| crystal | case | functional | remark | result |
|---|---|---|---|---|
| clean TiN(100) surface | reaction Y(MeCp)3 → C18H20Y* + H* (by C-H scission, on the surface's metal atoms; Y(MeCp)3 = tris(methylcyclopentadienyl)yttrium) at a full inhibitor layer of butanethiol (bound by BuSH → C4H9S* + ½ H2; 5.6 per nm²), lateral cell area 1.78 nm², under 10 Pa of gas | transition-state theory on rev-vdW-DF2//r2SCAN+rVV10 | not checked against measurements; from a constrained structure, not a true saddle; its electronic state is in doubt; the final products' energy is unknown; the inhibitors move aside, over an unknown barrier; the reference layer relaxed to a lower form; with estimated vibrations | log10 of the net rate per site in s⁻¹ at 150 °C, ignoring competing reactions -61.1; log10 of the net rate per site in s⁻¹ at 250 °C, ignoring competing reactions -49.7; log10 of the net rate per site in s⁻¹ at 350 °C, ignoring competing reactions -41.8 |
| a-Al2O3 (7.2 OH/nm²) | reaction MoCl5 → MoCl4* + Cl* at a full inhibitor layer of pinacolborane (bound by HBpin + H* → BC6H12O2* + H2; 2.7 per nm²), less one molecule per cell,, surface cell area 1.11 nm² | rev-vdW-DF2//r2SCAN+rVV10 | not checked against measurements; one patch of a glass that a learned potential made; the slab has a lower form | reaction energy from the separated reactants to the adsorbed products -0.60 eV |
| amorphous WO3 with 4.1 OH per nm² (a model of tungsten's native oxide), carrying the product of O-H* + Mo(NtBu)2(NMe2)2 → O-Mo(NtBu)2(NMe2)* + HNMe2 | reaction Mo(NtBu)2(NMe2)* + H2 → MoH(NtBu)(NHtBu)(NMe2)*, surface cell area 1.46 nm² | r2SCAN+rVV10 | one patch of a glass that a learned potential made; the precursor's own reaction is doubtful | Bader charge of the reacting Mo atom at the transition state 2.28 e; Bader charge of the reacting N atom at the transition state -1.15 e |
| amorphous Si3N4 with 4.3 NH2 and 4.3 NH per 100 Å² of surface | MoO2Cl2 adsorbed on a full inhibitor layer of octylphosphonic acid (bound by OctPO3H2 + NH2* → PC8H18O3* + NH3; 4.3 per nm²), less one molecule per cell,, lateral cell area 1.16 nm², under 10 Pa of gas | transition-state theory on optB88-vdW//r2SCAN+rVV10 | not checked against measurements; one patch of a glass that a learned potential made; the reference layer relaxed to a lower form; the slab has a lower form; with estimated vibrations | lg θeq for molecular adsorption at 400 °C, with no reactions considered -8.4 |
| bare Cu(111) slab | HfCl4 adsorbed on a full inhibitor layer of acetic acid (bound by AcOH → C2H3O2* + ½ H2; 6.7 per nm²), surface cell area 1.48 nm² | transition-state theory on rev-vdW-DF2//r2SCAN+rVV10 | not checked against measurements; the inhibitors move aside, over an unknown barrier; with estimated vibrations | decadic logarithm of the molecular desorption rate constant in s⁻¹ at 250 °C 10.1; decadic logarithm of the molecular desorption rate constant in s⁻¹ at 350 °C 11.2 |
| a-HfO2 (6.7 OH/nm²) | (dimethylamino)dimethyl(octyl)silane adsorbed, surface cell area 2.39 nm² | r2SCAN+rVV10 | includes a rearrangement of the surface; one patch of a glass that a learned potential made | shortest distance from the molecule's N to the surface's H 1.68 Å; net Bader charge of the adsorbed molecule 0.05 e |
| a-SiO2 (4.1 OH/nm²) | reaction [C4H12NSi]* + CoCp(CO)2 → [C4H12NSi]Co(C5H5)(CO)* + CO (CoCp(CO)2 = dicarbonyl(cyclopentadienyl)cobalt) at a full inhibitor layer of bis(dimethylamino)dimethylsilane (bound by SiMe2(NMe2)2 + H* → SiC4H12N* + C2H7N; 2.1 per nm²), less one molecule per cell,, surface cell area 1.45 nm² | r2SCAN+rVV10 | one patch of a glass that a learned potential made; the reference layer relaxed to a lower form; the slab has a lower form | Bader charge of the reacting N atom at the transition state -1.44 e; Bader charge of the reacting Co atom at the transition state 0.77 e; Bader charge of the reacting C atom at the transition state 0.99 e |
| AlN(0001), with NH2 on three in four of the top Al atoms and NH3 on the rest, carrying the product of Mo(MeCp)(CO)2(NO) → Mo(MeCp)(CO)(NO)* + CO | H2 adsorbed, 1.00 nm² cell | r2SCAN+rVV10 | the polar slab has an unscreened field | change in surface dipole moment per simulation cell upon adsorption (positive when its positive end faces outward) -0.02 e Å; zero-point energy correction to the adsorption energy 0.05 eV; entropy change on adsorption (harmonic approximation, 250 °C, 1 bar) -67 J/(mol K) |
| (2×1) oxygen-covered W(110) surface (½ ML in threefold sites) | reaction Ru(EtCp)2 → C14H17Ru* + H* (by C-H scission, with the H going to the surface's O; Ru(EtCp)2 = bis(ethylcyclopentadienyl)ruthenium), surface cell area 1.13 nm² | rev-vdW-DF2//r2SCAN+rVV10 | r2SCAN+rVV10 missed its lab check on barriers | surface reaction barrier starting from the adsorbed state 0.44 eV; ETS relative to the separated reactants -0.41 eV |
| hydroxylated hexagonal La2O3(0001) (10.0 OH/nm²) | reaction [C6H6N]* + Ru(EtCp)2 → EtCp* + [C6H6N]Ru(EtCp) (Ru(EtCp)2 = bis(ethylcyclopentadienyl)ruthenium) at a full inhibitor layer of aniline (bound by aniline + OH* → C6H6N* + H2O; 3.3 per nm²), surface cell area 1.20 nm² | optB88-vdW//r2SCAN+rVV10 | not checked against measurements; from a constrained structure, not a true saddle; the slab has a lower form; the surface has many forms, and lower ones may exist | ETS relative to the separated reactants 4.53 eV; surface reaction barrier starting from the adsorbed state 5.52 eV |
| bare Co(0001) slab | reaction Co(CO)3(NO) → O* + C3CoNO3*, surface cell area 0.84 nm² | r2SCAN+rVV10 | - | dTS(N–O) of the bond cleaved in the reaction 1.63 Å; lower bound on the imaginary frequency along the reaction coordinate at the transition state 483 cm^-1 |
| a-MoO3 with 4.1 OH/nm² (Mo native oxide model) | reaction Ru(tmm)(CO)3 → Ru(tmm)(CO)2* + CO (Ru(tmm)(CO)3 = tricarbonyl(trimethylenemethane)ruthenium) at a full inhibitor layer of ethanol (bound by EtOH + OH* → C2H5O* + H2O; 3.4 per nm²), less one molecule per cell,, surface cell area 1.46 nm² | rev-vdW-DF2//r2SCAN+rVV10 | not checked against measurements; one patch of a glass that a learned potential made | reaction energy from the separated reactants to the adsorbed products 0.65 eV; ΔE_rxn (separated reactants → separated products) 0.76 eV |
| bare Ru(0001) slab | reaction RuO4 → RuO4* (between the inhibitors) at a full inhibitor layer of 1-hexyne (bound by BuCCH → C6H9* + ½ H2; 6.3 per nm²), less one molecule per cell,, lateral cell area 1.57 nm², under 10 Pa of gas | transition-state theory on r2SCAN+rVV10 | not checked against measurements; from a constrained structure, not a true saddle; the adsorbed precursor is ionized, so this holds only at about one per cell; the top may be a constrained point on the way into the layer; with estimated vibrations | log10 of the net rate per site in s⁻¹ at 150 °C, ignoring competing reactions 4.3; log10 of the net rate per site in s⁻¹ at 250 °C, ignoring competing reactions 4.2; log10 of the net rate per site in s⁻¹ at 350 °C, ignoring competing reactions 4.1 |
| model Ru native oxide: disordered RuO2 overlayer on Ru(0001), 3.8 OH per nm² | reaction O-H* + Mo(NMe2)4 → O-Mo(NMe2)3* + HNMe2 (Mo(NMe2)4 = tetrakis(dimethylamido)molybdenum), lateral cell area 1.57 nm², under 10 Pa of gas | transition-state theory on optB88-vdW//r2SCAN+rVV10 | r2SCAN+rVV10 missed its lab check on sticking probabilities; a lower path may exist; its electronic state is in doubt; one patch of a glass that a learned potential made | log10 of the rate constant of the reverse reaction in s⁻¹ at 250 °C 10.4; log10 of the reaction probability per impingement at T = 250 °C 0.0 |
| OH-covered wurtzite CoO(0001) (5.7 bridging OH/nm²) as a model for the native oxide on Co | reaction O-H* + Ru(tmm)(CO)3 → O-Ru(CO)3(tmm·H)* (Ru(tmm)(CO)3 = tricarbonyl(trimethylenemethane)ruthenium) at a full inhibitor layer of ethanol (bound by EtOH + OH* → C2H5O* + H2O; 5.7 per nm²), less one molecule per cell,, lateral cell area 1.40 nm², under 10 Pa of gas | transition-state theory on HSE06-D3(BJ)//r2SCAN+rVV10 | not checked against measurements; a higher saddle may lie on the way; a product has no bond to the surface, and might desorb; a surface atom is drawn up, over an unknown barrier; from a constrained structure, not a true saddle; other bonds change too; the constraint may raise the top; the product can fall back, so it assumes a further step that takes 1 s; with estimated vibrations | log10 of the net rate per site in s⁻¹ at 150 °C, ignoring competing reactions -34.7; log10 of the net rate per site in s⁻¹ at 250 °C, ignoring competing reactions -28.2; log10 of the net rate per site in s⁻¹ at 350 °C, ignoring competing reactions -23.9 |
| H-passivated Si(110) with a single H bonded to every outermost Si atom | reaction Si-H* + Si3H8 → Si-SiH3* + SiH3(SiH3), surface cell area 1.25 nm² | r2SCAN+rVV10 | - | length of the new Si-Si bond in the product 2.36 Å |